Computed values

Ba₁₁Cd₆Sb₁₂ [C2/m]
functional: r2SCAN+rVV10
total magnetic moment per atom: 0.00 μB per atom

ordered Hg₀.₇₅Zn₀.₂₅S [P-43m]
functional: r2SCAN+rVV10
total magnetic moment per atom: 0.00 μB per atom

NaCl-type NaH
functional: r2SCAN+rVV10
total magnetic moment per atom: 0.00 μB per atom

Sr4CaCl10 [Immm]
functional: r²SCAN
total magnetic moment per atom: 0.00 μB per atom

Sc₃AsTe₃ [P2₁/m]
functional: r2SCAN+rVV10
total magnetic moment per atom: 0.00 μB per atom

Ca₅Ge₃ [I4/mcm]
functional: r²SCAN
total magnetic moment per atom: 0.00 μB per atom

LaFeGe2O7 [P21/c]
functional: r2SCAN+U
total magnetic moment per atom: 0.00 μB per atom

Nb₂Mn₃Co [P6₃/mmc]
functional: r²SCAN
total magnetic moment per atom: 0.00 μB per atom

MgTiF₆ [R-3]
functional: SCAN
total magnetic moment per atom: 0.00 μB per atom

Cd₃In₂Se₆ [R3]
functional: r²SCAN
total magnetic moment per atom: 0.00 μB per atom

Sr₃In(BO₃)₃ [R-3]
functional: r²SCAN
total magnetic moment per atom: 0.00 μB per atom

LiAgO [I4/mmm]
functional: r²SCAN
total magnetic moment per atom: 0.00 μB per atom

K₂PtAs₂ [Cmcm]
functional: r²SCAN
total magnetic moment per atom: 0.00 μB per atom

KLiBeF₄ [P6₃]
functional: r²SCAN
total magnetic moment per atom: 0.00 μB per atom

rock-salt YBi
functional: r2SCAN+D4
total magnetic moment per atom: 0.00 μB per atom

UNi2Ge2 [I4/mmm]
functional: r²SCAN
total magnetic moment per atom: 0.00 μB per atom

SrMg₃GeN₄ [Cm]
functional: r²SCAN
total magnetic moment per atom: 0.00 μB per atom

Cu₃SbSe₄ [I-42m]
functional: r²SCAN
total magnetic moment per atom: 0.00 μB per atom

ZrMoN₂ [P6₃/mmc]
functional: r²SCAN
total magnetic moment per atom: 0.00 μB per atom

Y₃Ni₆Ge₂ [Im-3m]
functional: r²SCAN
total magnetic moment per atom: 0.00 μB per atom

YIn3S6 [R3]
functional: r²SCAN
total magnetic moment per atom: 0.00 μB per atom

FeCo₁₀B₃ [Cmc2₁]
functional: r²SCAN
total magnetic moment per atom: 1.26 μB per atom

MoMn2B4 [Immm]
functional: r²SCAN
total magnetic moment per atom: 0.61 μB per atom

Ru₂MnAl [Fm-3m]
functional: r²SCAN
total magnetic moment per atom: 0.00 μB per atom

Ga₃VO₇ [R3m]
functional: r²SCAN
total magnetic moment per atom: 0.00 μB per atom

fluoborite (Mg₃(BO₃)F₃)
functional: r²SCAN
total magnetic moment per atom: 0.00 μB per atom

(BrOF2)(PF6) [Pna21]
functional: r2SCAN+rVV10
total magnetic moment per atom: 0.00 μB per atom

Ga₄NbO₈ [C2/m]
functional: r²SCAN
total magnetic moment per atom: 0.00 μB per atom

Ni₇As [Fm-3m]
functional: r²SCAN
total magnetic moment per atom: 0.49 μB per atom

Rh₂FeSn [I4/mmm]
functional: OFR2
total magnetic moment per atom: 1.00 μB per atom
experimental value: saturation moment per atom = 0.76 μB (tetragonally distorted Heusler, from low-field study)

Zr2Rh5Ga [Pbam]
functional: r²SCAN
total magnetic moment per atom: 0.00 μB per atom

Cd₂Ge₂As₃P [C2]
functional: HSE
total magnetic moment per atom: 0.00 μB per atom